Within PBEsol, the (100) facet of FeSb2O6 in P42/mnm (9.4 Å slab) is found to have an E_surf of 1.09 J m-2.